Simulation summary

| Compound | Symmetry | System | Method | Remark | Result |
|---|---|---|---|---|---|
| amorphous InGaZn$_{4}$O$_{7}$ with an amorphous Al$_{2}$O$_{3}$ overlayer | - | Zn atom (bonded to 3 O at 1.86 to 1.94 Å; 3.4 Å from the defect's centre; 1.8 Å into the amorphous InGaZn4O7 from the interface) at an O vacancy with 2 N in place of 2 O beside it (charge +2; 1.2 Å into the amorphous Al2O3 from the interface) in a stack | PBEsol ΔSCF on HSE06 geometries | atoms' shifts narrowly missed their lab check; one small model of the interface; includes a wider rearrangement of the stack | core-level Zn 2p binding-energy shift (relative to the mean line inside the amorphous InGaZn4O7 without the defect) 0.75 eV; initial-state part of the Zn 2p shift (relative to the mean line inside the amorphous InGaZn4O7 without the defect) 0.85 eV; final-state (screening) part of the Zn 2p shift (relative to the mean line inside the amorphous InGaZn4O7 without the defect) -0.10 eV |
| hydrolysis of the Si–O bond of Si(OCH$_{2}$CH$_{3}$)$_{3}$-OCH$_{2}$CH$_{3}$ in aqueous solution | - | associative mechanism, in pure water, 3 extra water molecules treated explicitly | ωB97M-V/C-PCM//B3LYP-D4 | this method missed its lab check; the change with temperature is unreliable | log10 of the Eyring rate per bond in s⁻¹ (80 °C, in pure water) -5.7; log10 of the Eyring rate per bond in s⁻¹ (160 °C, in pure water) -4.2 |
| Pca2₁ ZrO$_{2}$ with 6.25% Gd on cation sites, compensated by vacancies on 1.56% of O sites | - | one Zr$_{30}$Gd$_{2}$O$_{63}$ quasi-random supercell as a single-domain (111) film, equibiaxial strain of +2%, Voigt axes set with 1 on the long axis and 3 on the polarization vector counted from the fluorite structure | DFT-LDA | not checked against measurements | elastic constant C11 301 GPa; elastic constant C22 381 GPa; elastic constant C33 377 GPa; elastic constant C23 128 GPa; elastic constant C13 95 GPa; elastic constant C12 128 GPa |
| hydroxylated monoclinic HfO2(-111), with 2.3 terminal OH and 2.3 bridging OH per nm² | - | band of the bend of OH bonded to two Hf (the 2nd highest in wavenumber of 5 such; one mode per cell) at the reacting site after the step O-H* + HfCl4 → O-HfCl3* + HCl, 1.3 nm² cell | rev-vdW-DF2 | such values missed their lab check in r2SCAN+rVV10; the product may have lower forms | harmonic wavenumber 936 cm-1 |
| densified amorphous SiO2 | - | one Ar atom, at one cell's lowest site, centred 2.43 Å from the nearest atom of the undisturbed glass, closest contact Ar to O 2.75 Å | r2SCAN on r2SCAN+rVV10 geometries | not checked against measurements; the glass is a bond-switching model | solution energy (from the free gas, negative if bound) 0.53 eV |
| gaseous TaCl(NMe2) | - | name: chloro(dimethylamido)tantalum | ωB97M-V//ωB97X-D3(BJ) | a ground state's spin is unsure; spin-contaminated | change in the cation's energy on relaxing from the neutral's geometry -0.17 eV; change in the anion's energy on relaxing from the neutral's geometry -0.12 eV |
| one Cr atom on free-standing monolayer 1H-MoS2 with a 21.8° tilt boundary of pentagons and heptagons, with S-S bonds | - | at the transition state for passing through | r2SCAN+rVV10 | - | deformation energy of the sheet 1.76 eV |
| α-Al$_{2}$O$_{3}$ | R-3c | N-N pair (N$_{O}$–N$_{O}$), charge -1, spin 1/2, about C1 symmetry, nucleus: Al with 5 O at 1.86 to 2.01 Å and 1 N at 1.87 Å, 1.87 Å from the atom with the most spin | DD-PBE0 on HSE06 geometries | the isotropic part lacks core polarization | isotropic ²⁷Al hyperfine coupling a -20.5 MHz; axial ²⁷Al hyperfine coupling b (A∥ = a + 2b) 1.17 MHz |
| interstitial H in amorphous In-Ga oxide (In:Ga = 1:5) | - | 180-atom sample no. 4 | HISS | a learned potential made the glass; the activation energy is too high, to judge by measurements | long-range migration barrier from the deepest site (charge +1) 1.54 eV |
| β-Si3N4(0001) with 6.0 NH2 and 6.0 NH per nm² | - | Zr atom (in Cl2H2NZr; bonded to N and 2 Cl, and to 4 N of the surface) of the adsorbed product of the step N-ZrCl3* + NH3 → N-ZrCl2(NH2)* + HCl (earlier: ZrCl4 binds at N-H and loses Cl as HCl), coverage 0.67 per nm² | r2SCAN+rVV10 | the product may have lower forms | bond length Zr-N 2.07 Å; shortest bond length Zr-Cl 2.52 Å; longest bond length Zr-Cl 2.56 Å; shortest bond length Zr-N (to the surface) 2.16 Å; longest bond length Zr-N (to the surface) 2.65 Å; height above the adsorbate-free surface's top heavy atom 0.7 Å |
| Ir(acac)2(ad) → Ir(CH$_{3}$C(O)CC(CH$_{3}$)O)(acac)(ad) + H(ad) on the (211) face of iridium | - | acac: acetylacetonate | rev-vdW-DF2 | this method puts whole depositions too far uphill | reaction energy (each species adsorbed separately) -0.57 eV |
| a-InGaZnO (In:Ga:Zn = 3:1:1) | - | O atom (bonded to 4 In; 2.92 Å from the defect) at interstitial H (charge +1; as a hydroxyl; nearest metals In at 2.6 Å, In at 2.6 Å, In at 2.8 Å, In at 2.9 Å and In at 3.1 Å) | r2SCAN meta-GGA | not checked against measurements; a learned potential made the glass; without the cell's charged background, about 0.2 eV higher per unit of positive charge; with the core hole its sign may differ | initial-state O 1s binding-energy shift (relative to its element's mean in the defect-free film) 0.29 eV; initial-state O 1s binding-energy shift (relative to the same atom without the defect) 0.03 eV |